DFT results

Crystal  Symmetry  Theory  Remark  Bulk modulus K [GPa]  lab value
monoclinic Al4 As3 Ga2 N3  Cm  PBEsol  -  100  -
NiAuAl2  R3m  EAM (force field)  doubtful: it relaxed to a cell whose proportions differ from the given one's by over 8%  110  -
hexagonal Hf1 Ni6 Ta1  P$\bar{6}$m2  PBEsol  -  226  -
monoclinic In1 Sc3 Se6 Tl2  C2/m  PBEsol  -  49  -
rhombohedral ordered Ge$_{0.125}$Si$_{0.875}$  R3  r2SCAN  -  89  -
monoclinic Pb4 S2 Sn1 Te3  Cm  SevenNet-0 (machine-learned potential)  -  30  -
tetragonal C3 V1 Zr2  I4/mmm  PET-OMat-S (machine-learned potential)  -  219  -
CaSn2N2  R-3m  rev-vdW-DF2  -  44  -
orthorhombic Ba1 N6  Fddd  PET-MAD-S 1.6 (machine-learned potential)  -  34  Ba1 N6 (P21/m): bulk modulus 42 GPa
NiNbAl2  P4/mmm  r2SCAN  -  160  -
PbFCl-type LaSeF  P4/nmm  PBEsol  -  91  -
cubic Bi1 Li1 Ru1 Ti1  F$\bar{4}$3m  PBEsol  -  135  -
trigonal O6 Se1 Sn1 Zn1  P312  LDA  -  154  -
rhombohedral Ba1 Ra1 Se2  R$\bar{3}$m  SOGGA  -  39  -
cubic Nb3 W5  Im$\bar{3}$m  LDA  -  279  -
CaLa2Ga3  P4/mmm  PBEsol  -  51  -
tetragonal Al1 Au1 Ta1  I4mm  PBEsol  -  177  -
rhombohedral Mg3 O6 Y2  R3m  MACE-MPA-0+D3(BJ) (machine-learned potential)  -  99  -
Cu2InGaSe4  I-4  r2SCAN  -  64  -
trigonal Cd1 Cl2 H2 O2 Zn1  P3m1  LDA  -  57  -
monoclinic Br2 Cl1 Rh1  C2/m  MACE-MPA-0+D3(BJ) (machine-learned potential)  -  29  -
tetragonal Ga2 K1 Rb1 Te4  I422  LDA  -  24  -
rhombohedral F6 Ga1 Rh1  R$\bar{3}$  HSE06  -  44  -
monoclinic Ba4 Pd3 Pt1 Te4  C2  r2SCAN  -  58  -